{"compound": "a-SiO2 (4.1 OH/nm²)", "system": "surface O atom (bonded to H and Si, and to Hf of the adsorbate; donating an H bond to O; 0.9 Å below the adsorbate-free surface's top heavy atom) beside reacted Hf(NEtMe)4 (turned into C12H33HfN4 (with H from the slab, on O)), surface concentration Γ = 0.69 nm⁻²", "method": "HSE06 ΔSCF on r2SCAN+rVV10 geometries", "remark": "its lab check passed, but had no case like this; one small patch, and a learned potential made the glass; the surface is metastable, as it has a lower form; other products may be lower", "EB(O 1s) (adsorbate-free surface E_vac = 0, calibrated to one experimental line) [eV]": 537.96, "O 1s relative binding energy (substrate line set to zero) [eV]": -0.21}
{"compound": "surface-hydroxylated m-HfO2(-111) (2.3 OH_t and 2.3 OH_br per nm²)", "system": "O atom (in CH3O3S; bonded to S, and to Hf of the surface; one of 2 alike) of the adsorbed product of the step OH* + MeSO3H → O3SMe* + H2O, surface concentration Γ = 0.76 nm⁻²", "method": "HSE06 ΔSCF on r2SCAN+rVV10 geometries", "remark": "its lab check passed, but had no case like this; the product may have lower forms", "EB(O 1s) (adsorbate-free surface E_vac = 0, calibrated to one experimental line) [eV]": 537.47, "O 1s relative binding energy (substrate line set to zero) [eV]": 2.27}
{"compound": "a-Al2O3 (7.2 OH/nm²)", "system": "O atom (bonded to C, and to Al of the surface) of intact adsorbed HCOOH, surface concentration Γ = 0.90 nm⁻²", "method": "r2SCAN ΔSCF on r2SCAN+rVV10 geometries", "remark": "one small patch, and a learned potential made the glass; the surface is metastable, as it has a lower form; at best metastable, as a reacted form is lower", "EB(O 1s) (adsorbate-free surface E_vac = 0, calibrated to one experimental line) [eV]": 538.88, "O 1s relative binding energy (substrate line set to zero) [eV]": 2.84, "initial-state O 1s chemical shift referenced to the substrate signal [eV]": 2.05, "final-state component of the O 1s CLS (referenced to the substrate line) [eV]": 0.79}